First-principles data

With r²SCAN, we obtain for La2MgHf (space group P4/mmm) a real part of the dielectric function at 633 nm of -15 and an ε″(633 nm) of 22.

With r²SCAN, we obtain for PuRe<sub>2</sub>SiC (space group Cmcm) an EFG tensor eigenvalue V<sub>zz</sub> for Re of 14.4 ×10²¹ V/m², an asymmetry parameter η of the Re EFG tensor of 0.82, a Re quadrupolar coupling constant C<sub>Q</sub> (absolute value) of 674 MHz, a frequency of the uppermost Re NQR line of 183 MHz, an EFG tensor eigenvalue V<sub>zz</sub> for Si of 1.45 ×10²¹ V/m² and an asymmetry parameter η of the Si EFG tensor of 0.53.

Calculations on SrAg<sub>2</sub>CrF<sub>8</sub> (space group P2/m) with r²SCAN+U yield an EFG tensor eigenvalue V<sub>zz</sub> for Ag of -8.21 ×10²¹ V/m², an asymmetry parameter η of the Ag EFG tensor of 0.69, an EFG tensor eigenvalue V<sub>zz</sub> for Sr of 7.64 ×10²¹ V/m², an asymmetry parameter η of the Sr EFG tensor of 0.41, a Sr quadrupolar coupling constant C<sub>Q</sub> (absolute value) of 56.3 MHz and a frequency of the uppermost Sr NQR line of 9.26 MHz.

Calculations on RbInThBr<sub>6</sub> (space group P-31c) with r²SCAN+rVV10 yield a formation energy of -1.68 eV/atom.